* *SiH₃Br → *SiH₂Br + *H on t-MoSi₂(112) (tetragonal phase, Si-terminated): optB88-vdW//rev-vdW-DF2 (remark: the same calculation in rev-vdW-DF2 missed its lab check) activation barrier relative to the adsorbed reactant 0.52 eV, transition-state energy referenced to the vapour-phase reactant 0.06 eV
* decomposition of surface-bound C₂H₆ to surface-bound C₂H₅ and hydrogen adatom on Mo(321): RPBE//rev-vdW-DF2 (remark: the reactant is unbound in this method, so this means little) activation barrier relative to the adsorbed reactant 0.69 eV
* dissociation of adsorbed Ta(C₂H₅)I₄ into adsorbed TaI₄ and C₂H₅ on the Al-terminated Al₃Ta(110) surface: optB88-vdW//rev-vdW-DF2 (remark: the same calculation in rev-vdW-DF2 missed its lab check) activation barrier relative to the adsorbed reactant 0.25 eV
* the reaction Ru(cymene)(chd)* → Ru(cyclo[C(C(CH3)2)CHCHC(CH3)CHCH])(chd)* + H* on Ru(0001) precovered with 5.7 NH per nm², 1.59 nm² cell, chd: 1,3-cyclohexadiene, cymene: p-cymene: RPBE//rev-vdW-DF2 (remark: the barrier may be too high, as the path starts above the reactants' lowest state; the reactant is unbound in this method, so this means little) activation barrier relative to the adsorbed reactant 2.47 eV
* reaction Ir(EtCp)(chd)* → Ir(chd)* + (EtCp)* on Ir(211), chd: 1,3-cyclohexadiene: rev-vdW-DF2 (remark: this method missed its lab check) activation barrier relative to the adsorbed reactant 0.11 eV, transition-state energy referenced to the vapour-phase reactant -4.86 eV
* the reaction CH3CH(CH3)OH* → CH3C(CH3)OH* + H* on Rh(111): rev-vdW-DF2 (remark: this method missed its lab check) activation barrier relative to the adsorbed reactant 0.79 eV, transition-state energy referenced to the vapour-phase reactant -0.04 eV
* loss of one Cl atom from adsorbed Si₂Cl₆ to the Ni/Si-terminated NiSi(111) surface, leaving SiCl₂SiCl₃* and Cl*: optB88-vdW//rev-vdW-DF2 (remark: the same calculation in rev-vdW-DF2 missed its lab check) activation barrier relative to the adsorbed reactant 0.45 eV, transition-state energy referenced to the vapour-phase reactant -0.26 eV
* reaction iPr-amd* → CH3CH(CH3)NCCH3* + CH3CH(CH3)N* on Al-terminated θ-CuAl2(001), iPr-amd: N,N'-diisopropylacetamidinate: RPBE//rev-vdW-DF2 activation barrier relative to the adsorbed reactant 0.70 eV
* surface decomposition of SiF₂I* to SiF₂* + I* on the Si termination of TaSi₂(101̄2): RPBE//rev-vdW-DF2 activation barrier relative to the adsorbed reactant 0.15 eV
* surface decomposition of CHCCHCO* to CCCHCO* + H* on the Si termination of CoSi₂(111): r²SCAN+rVV10//rev-vdW-DF2 (remark: the same calculation in rev-vdW-DF2 missed its lab check) activation barrier relative to the adsorbed reactant 1.49 eV, transition-state energy referenced to the vapour-phase reactant -2.08 eV
* the reaction Ni(iPr-amd)2* → Ni(CH3CH(CH3)NC(CH3)NC(CH3)CH3)(iPr-amd)* + H* on Al/Ni-terminated NiAl(110) precovered with 0.6 iPr-amd per nm², 1.64 nm² cell, iPr-amd: N,N'-diisopropylacetamidinate: optB88-vdW//rev-vdW-DF2 (remark: the same calculation in rev-vdW-DF2 missed its lab check on clean surfaces' barriers) activation barrier relative to the adsorbed reactant 1.18 eV, transition-state energy referenced to the vapour-phase reactant -0.32 eV
* decomposition of adsorbed N(CH₃)₂ to adsorbed CH₃NCH₂ and adsorbed H on the nitrogen-terminated (101̄1) face of ε-TaN: optB88-vdW//rev-vdW-DF2 (remark: the same calculation in rev-vdW-DF2 missed its lab check) activation barrier relative to the adsorbed reactant 1.00 eV
* reaction AlH2(Me-amd)* → AlH2* + Me-amd* on Al-terminated RuAl(100), Me-amd: N,N'-dimethylacetamidinate: RPBE//rev-vdW-DF2 (remark: the saddle is mainly another motion than the bond's breaking) activation barrier relative to the adsorbed reactant 0.66 eV, transition-state energy referenced to the vapour-phase reactant -0.66 eV
* decomposition SiHCl₂* → SiHCl* + Cl* over Si-terminated IrSi(011), indexed with b < a < c: RPBE//rev-vdW-DF2 activation barrier relative to the adsorbed reactant 0.12 eV
* splitting of CH₃C(CH₃)NCCH* into CH₃C(CH₃)N* + CHC* on the mixed cobalt/silicon-terminated CoSi(100) surface: RPBE//rev-vdW-DF2 (remark: the barrier may be too low, as DFT didn't follow the whole path) activation barrier relative to the adsorbed reactant 0.97 eV, transition-state energy referenced to the vapour-phase reactant -0.41 eV
* decomposition of surface-bound BHI₂ to surface-bound BI₂ and hydrogen adatom on Cu(111): rev-vdW-DF2 (remark: this method missed its lab check; only an estimate, as no saddle converged; the top lies below the separated reactants or products) activation barrier relative to the adsorbed reactant -0.07 eV, transition-state energy referenced to the vapour-phase reactant -0.71 eV
* the reaction SiClCH3* → CH3* + SiCl* on Ni-terminated δ-Ni2Si(100) (axes b < a < c): rev-vdW-DF2 (remark: this method missed its lab check) activation barrier relative to the adsorbed reactant 0.79 eV
* reaction cyclo[CCHCHCHCH]* → cyclo[CCCHCHCH]* + H* on Al-terminated γ-TiAl(110): rev-vdW-DF2 (remark: this method missed its lab check) activation barrier relative to the adsorbed reactant 0.11 eV
* reaction Ti(CH3CH(CH3)O)* → Ti(CH3C(CH3)O)* + H* on Si-terminated C49-TiSi2(021) (axes a < c < b): optB88-vdW//rev-vdW-DF2 (remark: the same calculation in rev-vdW-DF2 missed its lab check; the barrier may be too low, as DFT didn't follow the whole path) activation barrier relative to the adsorbed reactant 0.99 eV
* reaction ScCp2Cl* → Sc(cyclo[CCHCHCHCH])CpCl* + H* on Al/Sc-terminated Al3Sc(111): optB88-vdW//rev-vdW-DF2 (remark: the same calculation in rev-vdW-DF2 missed its lab check) activation barrier relative to the adsorbed reactant 0.68 eV, transition-state energy referenced to the vapour-phase reactant -0.83 eV